Computed values

Task: estimate the PBEsol result for Ti2VSi2 (space group P4/mbm).
Answer: DOS within ~0.2 eV of EF 0.546 states/eV per atom

Task: estimate the TM result for RaCr2Bi2 (space group I4/mmm) (at 1.5 GPa).
Answer: DOS within ~0.2 eV of EF 0.564 states/eV per atom and maximum atom-resolved spin moment 3.702 μ_B

Q: What does OFR2 give for V2Pt3 (space group Immm) (+1.5% biaxial strain in the (100) plane)?
A: The DOS within ~0.2 eV of EF is 0.829 states/eV per atom.

Task: estimate the PBEsol+SOC result for Nb4Mo3Ru2 (space group P-3m1).
Answer: DOS within ~0.2 eV of EF 0.651 states/eV per atom

Q: What does HSE06 give for Ti2Ag (space group I4/mmm) (-2.25% uniaxial strain along [001], other dimensions held)?
A: The DOS within ~0.2 eV of EF is 0.349 states/eV per atom, the average band velocity magnitude at EF is 5.524 10⁵ m/s, the strain energy per atom is 3.852 meV/atom and the σ_uniaxial (tensile > 0) is -3.254 GPa.

Task: estimate the PBEsol result for FePt2Ga (space group I4/mmm) (-1% uniaxial strain along [001]).
Answer: DOS within ~0.2 eV of EF 0.836 states/eV per atom, average band velocity magnitude at EF 2.876 10⁵ m/s, near-EF spin polarization -71.82 %, maximum atom-resolved spin moment 2.885 μ_B, spin-orbit-induced magnetic anisotropy energy (positive for an easy axis) -0.661 meV/atom and MAE per unit volume (positive for easy-axis anisotropy) -7.620 MJ/m³

Task: estimate the TM result for TaRu (space group P4/mmm) (+0.5% biaxial strain in the (100) plane).
Answer: DOS within ~0.2 eV of EF 0.987 states/eV per atom, average band velocity magnitude at EF 4.843 10⁵ m/s, strain energy per atom 0.943 meV/atom and mean in-plane stress (negative in compression) 2.032 GPa

Q: What does PBEsol give for MgTaAu6 (space group P4/mmm) (+2.4% biaxial strain in the (100) plane)?
A: The DOS within ~0.2 eV of EF is 0.571 states/eV per atom, the strain energy per atom is 2.737 meV/atom and the mean in-plane stress (negative in compression) is 1.572 GPa.